First-principles data

formula  case  method  remark  ΔE_seg from a substitutional site in bulk CuAl₂ (negative = attractive) [eV]
P on the Al site at the (112)[11̄0] symmetric tilt grain boundary in θ-CuAl₂  substitutional at an Al site 2.3 Å from the GB plane, one solute per 0.83 nm²  DFT-r2SCAN  not checked against measurements  -0.03